Simulation summary

| Crystal | Case | Method | Minimum N-Ir distance between adsorbate N and surface Ir [Å] | Shortest H···O hydrogen-bond distance (adsorbate N-H donor) [Å] | Largest change in C-N bond length on adsorption [Å] | Largest change in C-H bond length on adsorption [Å] |
|---|---|---|---|---|---|---|
| HNEt2 adsorbed on Ir(111), with a quarter layer of O in fcc hollows (2×2) | molecular adsorption, coverage 0.98 nm⁻² | r2SCAN+rVV10 | 2.23 | 2.01 | 0.039 | -0.018 |